| Compound | Space group | System | Theory | Remark | Result |
|---|---|---|---|---|---|
| ordered Si0.5Sn0.5 | Fmmm | - | DFT-r2SCAN | - | density of states within about 0.4 eV of the Fermi level 0.101 states/eV per atom |
| Sc8Se6Te3S3 | P2/m | - | HSE06+D3 | - | calculated band gap 1.3 eV |
| Ti2MoPd | Fm-3m | (110) slab, 4.4 Å thick film | DFT-PBEsol | - | work function 4.4 eV |
| Cd5Zn2Se3Te4 | R3m | Sb substituting for Se (site 2 of 3), 1 in 9 | MS-B86bl | doubtful | net spin moment of the cell 0.171 μB; largest spin moment on one atom 0.016 μB |
| CrCo4 | I4/m | (110) slab, 3.9 Å thick film | DFT-HSE06 | - | calculated band gap 0.0 eV |
| Ti3CoZn2 | P4/mmm | - | MACE-MPA-0 (machine-learned potential) | - | shear modulus (Hill average) 33.12 GPa; Young's modulus (Hill average) 91.22 GPa; elastic constant C11 155.3 GPa; elastic constant C12 111.3 GPa; elastic constant C13 108.7 GPa; elastic constant C33 147.3 GPa |
| Mg3CdZn2S6 | Cm | Bi substitutional on Mg (Bi_Mg) (site 1 of 3), substitution level 1/9 | DFT-HSE06 | doubtful | calculated widest gap near the Fermi level 1.299 eV |
| ScNi2Ag | P4/mmm | Ti substituting for Sc, 1 in 8 | SOGGA | doubtful: it includes the strain energy of another functional's geometry | substitution energy 0.8 eV |